compound	system	functional	remark	per-cell infrared absorption intensity for light polarized normal to the surface [km/mol]
otherwise clean Si(001)-(2×1) surface	band of the Si-H stretch of SiH bonded to Ge and two Si (one mode per cell) at the reacting site before the step H* + Cl* → HCl(g) (at the two atoms of one dimer (Si-H and Ge-Cl)), cell area 2.4 nm²	rev-vdW-DF2	not checked against measurements	11